DFT results

HSE06 gives a (1 0 0)-oriented CaRhSb2 surface in No. 129 (4.3 Å slab) a work function Φ of 4.53 eV.

PBEsol predicts that the (110) surface of Ca3Zn2Ge4 in C2/m (11.7 Å film) has a work function Φ of 3.28 eV.